Computed values

With DFT (r2SCAN), we obtain for monoclinic ordered AgBSe<sub>0.5</sub>S<sub>1.5</sub> (C2) an energy above hull of 83 meV/atom, a cohesive energy of 3.97 eV/atom and a density of 5.10 g/cm³.